DFT results

wurtzite Al0.67Sc0.33N(0001) film sandwiched between Ti-terminated TiN(111) electrodes under short-circuit conditions, 8 cation planes thick, ordered alloy with zigzag chains of the rarer cation, rock-salt TiN strained to fit the film, abrupt single-domain model, with 1 N removed and 1 O added for each outermost cation at its top interface, polarized toward the top interface, planes counted from the interface that the polarization points away from by r2SCAN+rVV10 (remark: not checked against measurements; the electrode is strained by up to 5.6%) -> out-of-plane polar cation-anion offset in cation plane 1 0.59 Å, out-of-plane polar cation-anion offset in cation plane 2 0.48 Å, out-of-plane polar cation-anion offset in cation plane 3 0.48 Å, out-of-plane polar cation-anion offset in cation plane 4 0.49 Å, out-of-plane polar cation-anion offset in cation plane 5 0.49 Å, out-of-plane polar cation-anion offset in cation plane 6 0.48 Å
a shorted capacitor of wurtzite Al0.67Sc0.33N (0001) between Mo(110) electrodes, 8 cation planes thick, ordered alloy with zigzag chains of the rarer cation, bcc Mo strained to fit the film, abrupt single-domain model, polarized from bottom to top, with one N vacancy in the layer of cation plane 6 from the bottom, one per 83 Å², neutral cell, planes counted from the interface that the polarization points away from by r2SCAN+rVV10 (remark: not checked against measurements) -> out-of-plane polar cation-anion offset in cation plane 1 0.52 Å, out-of-plane polar cation-anion offset in cation plane 2 0.48 Å, out-of-plane polar cation-anion offset in cation plane 3 0.49 Å, out-of-plane polar cation-anion offset in cation plane 4 0.49 Å, out-of-plane polar cation-anion offset in cation plane 5 0.49 Å, out-of-plane polar cation-anion offset in cation plane 6 0.53 Å
a shorted capacitor of wurtzite Al0.67Sc0.33N (0001) between Pt(111) electrodes, 8 cation planes thick, ordered alloy with zigzag chains of the rarer cation, fcc Pt strained to fit the film, abrupt single-domain model, with Mo in place of the metal of the electrode's first plane at its top interface, polarized away from the top interface, planes counted from the interface that the polarization points away from by r2SCAN+rVV10 (remark: not checked against measurements; an electrode reconstructed) -> out-of-plane polar cation-anion offset in cation plane 1 0.60 Å, out-of-plane polar cation-anion offset in cation plane 2 0.53 Å, out-of-plane polar cation-anion offset in cation plane 3 0.54 Å, out-of-plane polar cation-anion offset in cation plane 4 0.55 Å, out-of-plane polar cation-anion offset in cation plane 5 0.55 Å, out-of-plane polar cation-anion offset in cation plane 6 0.54 Å
short-circuited Ir(111)/Hf0.5Zr0.5O2(111)/Ir(111) capacitor with the film in the ferroelectric Pca2_1 phase, 6 cation planes thick, ordered alloy, fcc Ir strained to fit the film, abrupt single-domain model, polarization counted from cubic fluorite, with 1/2 N added for each outermost cation at its top interface, polarized away from the top interface, planes counted from the interface that the polarization points away from by r2SCAN+rVV10 (remark: not checked against measurements) -> out-of-plane polar cation-anion offset in cation plane 1 0.14 Å, out-of-plane polar cation-anion offset in cation plane 2 0.14 Å, out-of-plane polar cation-anion offset in cation plane 3 0.14 Å, out-of-plane polar cation-anion offset in cation plane 4 0.15 Å, out-of-plane polar cation-anion offset in cation plane 5 0.14 Å, out-of-plane polar cation-anion offset in cation plane 6 0.20 Å